Calculated properties

formula	case	functional	remark	⁶⁷Zn NQCC (C_Q) [MHz]	EFG asymmetry parameter η
amorphous-phase InGaZnO4	Zn atom (neighbours O at 1.91, 1.94 and 1.98 Å; H at 1.71 Å; nearest metal Zn at 2.87 Å; 1.71 Å from the defect) at interstitial H (charge -1; as H on metal; nearest metals Zn at 1.7 Å, In at 1.9 Å, Zn at 2.7 Å, In at 2.9 Å and Ga at 3.3 Å)	LAK on r2SCAN geometries	such values missed their lab check; a learned potential made the glass; usually not the lowest form at this charge; includes a lasting rearrangement of the glass	21.2	0.78